the gas-phase ligand exchange Co(Me-amd)2 + AlCl3 → Co(Me-amd)Cl + Al(Me-amd)Cl2, Me-amd: N,N'-dimethylacetamidinate by r2SCAN-D4//ωB97X-D3(BJ) (remark: not checked against measurements) -> molar reaction enthalpy ΔrH at T = 298 K -107.3 kJ mol⁻¹
gas-phase abstraction Ti(CH3)2Cp2 + O → Ti(CH2)(CH3)Cp2 + OH by r2SCAN-D4//ωB97X-D3(BJ) (remark: the same calculation in ωB97M-V missed its lab check on transition metals' reaction enthalpies) -> molar reaction enthalpy ΔrH at T = 298 K -49.8 kJ mol⁻¹
gas-phase silylation reaction MoO2Br2 + Si2Cl6 → MoO2(SiCl3)Br + SiBrCl3 by r2SCAN-D4//ωB97X-D3(BJ) (remark: not checked against measurements; a species has a lower, rearranged form) -> molar reaction enthalpy ΔrH at T = 298 K 48.4 kJ mol⁻¹
gas-phase ligand exchange MoO2(acac)2 + Al(CH3)3 → MoO2(acac)(CH3) + Al(acac)(CH3)2, acac: acetylacetonate by ωB97M-V//ωB97X-D3(BJ) (remark: not checked against measurements) -> molar reaction enthalpy ΔrH at T = 298 K -132.0 kJ mol⁻¹, Gibbs free energy of reaction at 100 °C and 1 bar -135.1 kJ mol⁻¹, Gibbs free energy of reaction at 200 °C and 1 bar -136.7 kJ mol⁻¹, Gibbs free energy of reaction at 300 °C and 1 bar -138.5 kJ mol⁻¹, Gibbs free energy of reaction at 400 °C and 1 bar -140.4 kJ mol⁻¹
gas-phase proton-transfer reaction SiH(CH3)3 + CH3CH2OH → SiH(CH3)2(OCH2CH3) + CH4 by PBE0-D3(BJ)//ωB97X-D3(BJ) -> molar reaction enthalpy ΔrH at T = 298 K -99.6 kJ mol⁻¹
gas-phase ligand exchange Ir(acac)(cod) + TiCl4 → Ir(cod)Cl + Ti(acac)Cl3, acac: acetylacetonate, cod: 1,5-cyclooctadiene by PBE0-D3(BJ)//ωB97X-D3(BJ) (remark: not checked against measurements) -> molar reaction enthalpy ΔrH at T = 298 K 34.6 kJ mol⁻¹
gas-phase reaction Hf(CH3O)3Cp + cyclo[NHSiH2NHSiH2] → Hf(NHSiH2NHSiH2OCH3)(CH3O)2Cp, second reactant: a molecular model of a silazane ring of two Si; surface modeled: silicon nitride by r2SCAN-D4//ωB97X-D3(BJ) (remark: not checked against measurements; the new group bends back onto the metal, which a surface may not allow; a structure keeps a stray imaginary mode) -> molar reaction enthalpy ΔrH at T = 298 K -100.0 kJ mol⁻¹
the gas-phase protolysis MoHCp(CO)3 + HCOOH → Mo(HCOO)Cp(CO)3 + H2 by ωB97M-V//ωB97X-D3(BJ) (remark: this method missed its lab check on transition metals' reaction enthalpies) -> molar reaction enthalpy ΔrH at T = 298 K 12.8 kJ mol⁻¹, Gibbs free energy of reaction at 100 °C and 1 bar 31.8 kJ mol⁻¹, Gibbs free energy of reaction at 200 °C and 1 bar 36.8 kJ mol⁻¹, Gibbs free energy of reaction at 300 °C and 1 bar 41.4 kJ mol⁻¹, Gibbs free energy of reaction at 400 °C and 1 bar 45.8 kJ mol⁻¹
protolytic ligand substitution of RhCl3(g) with (CH3)2NNH2(g) that produces Rh(CH3N(CH3)NH)Cl2(g) and releases HCl(g) by CCSD(T)//ωB97X-D3(BJ) (remark: the same calculation in ωB97M-V missed its lab check on transition metals' reaction enthalpies; a ground state's spin is unsure) -> molar reaction enthalpy ΔrH at T = 298 K -132.5 kJ mol⁻¹
the gas-phase silylation NbH3Cp2 + SiH4 → NbH2(SiH3)Cp2 + H2 by PBE0-D3(BJ)//ωB97X-D3(BJ) (remark: not checked against measurements) -> molar reaction enthalpy ΔrH at T = 298 K -40.1 kJ mol⁻¹
gas-phase proton-transfer reaction RuHCl(CO)3 + H2 → RuH2(CO)3 + HCl by r2SCAN-D4//ωB97X-D3(BJ) (remark: the same calculation in ωB97M-V missed its lab check on transition metals' reaction enthalpies) -> molar reaction enthalpy ΔrH at T = 298 K 84.5 kJ mol⁻¹
gas-phase abstraction SiH(N(CH3)2)3 + NH2 → Si(N(CH3)2)3 + NH3 by PBE0-D3(BJ)//ωB97X-D3(BJ) -> molar reaction enthalpy ΔrH at T = 298 K -60.2 kJ mol⁻¹
the gas-phase protolysis WF6 + CH3SH → W(CH3S)F5 + HF by PW6B95-D3(BJ)//ωB97X-D3(BJ) (remark: the same calculation in ωB97M-V missed its lab check on transition metals' reaction enthalpies) -> molar reaction enthalpy ΔrH at T = 298 K 56.1 kJ mol⁻¹
bimolecular gas-phase insertion step SiHCl + Al(CH3)3 → Al(SiHClCH3)(CH3)2 by PBE0-D3(BJ)//ωB97X-D3(BJ) (remark: an atom bridges the metal and another atom in the product) -> molar reaction enthalpy ΔrH at T = 298 K -208.3 kJ mol⁻¹
gas-phase proton-transfer reaction AlH(CH3)Cl + HCl → AlHCl2 + CH4 by PW6B95-D3(BJ)//ωB97X-D3(BJ) -> molar reaction enthalpy ΔrH at T = 298 K -156.1 kJ mol⁻¹
the gas-phase protolysis HfH3F + H2 → HfH4 + HF by PW6B95-D3(BJ)//ωB97X-D3(BJ) (remark: the same calculation in ωB97M-V missed its lab check on transition metals' reaction enthalpies) -> molar reaction enthalpy ΔrH at T = 298 K 243.5 kJ mol⁻¹
gas-phase proton-transfer reaction Rh(CH2CHCH2)(CO)2 + HBr → RhBr(CO)2 + CH3CHCH2 by r2SCAN-D4//ωB97X-D3(BJ) (remark: the same calculation in ωB97M-V missed its lab check on transition metals' reaction enthalpies) -> molar reaction enthalpy ΔrH at T = 298 K 13.5 kJ mol⁻¹
the gas-phase protolysis CoCl2 + (CH3)2NNH2 → Co(CH3N(CH3)NH)Cl + HCl by r2SCAN-D4//ωB97X-D3(BJ) (remark: the same calculation in ωB97M-V missed its lab check on transition metals' reaction enthalpies) -> molar reaction enthalpy ΔrH at T = 298 K 46.9 kJ mol⁻¹
ligand-exchange pathway from Co(CH2CHCH2)(CO)3 + TiCl4 to CoCl(CO)3 + Ti(CH2CHCH2)Cl3 in the gas phase by PBE0-D3(BJ)//ωB97X-D3(BJ) (remark: not checked against measurements) -> molar reaction enthalpy ΔrH at T = 298 K 59.2 kJ mol⁻¹
the gas-phase insertion MoCl4 + SiHCl → Mo(SiHCl2)Cl3 by r2SCAN-D4//ωB97X-D3(BJ) (remark: the same calculation in ωB97M-V missed its lab check on transition metals' reaction enthalpies) -> molar reaction enthalpy ΔrH at T = 298 K -218.2 kJ mol⁻¹
gas-phase reaction RhCl3 → RhCl2 + Cl by CCSD(T)//PBE0-D3(BJ) (remark: not checked against measurements; a ground state's spin is unsure; the program warned about an electronic state) -> enthalpy change for the reaction at 298 K 201.4 kJ mol⁻¹
gas-phase protonolysis Sc(N(CH3)2)3 + CH3OH → Sc(N(CH3)2)2(CH3O) + HN(CH3)2 by PW6B95-D3(BJ)//ωB97X-D3(BJ) (remark: the same calculation in ωB97M-V missed its lab check on transition metals' reaction enthalpies) -> molar reaction enthalpy ΔrH at T = 298 K -81.8 kJ mol⁻¹
gas-phase proton-transfer reaction ScCl3 + HBr → ScBrCl2 + HCl by PBE0-D3(BJ)//ωB97X-D3(BJ) (remark: the same calculation in ωB97M-V missed its lab check on transition metals' reaction enthalpies) -> molar reaction enthalpy ΔrH at T = 298 K -1.7 kJ mol⁻¹
the gas-phase ligand exchange NbH3Cl2 + SiH4 → NbH4Cl + SiH3Cl by r2SCAN-D4//ωB97X-D3(BJ) (remark: not checked against measurements) -> molar reaction enthalpy ΔrH at T = 298 K 131.1 kJ mol⁻¹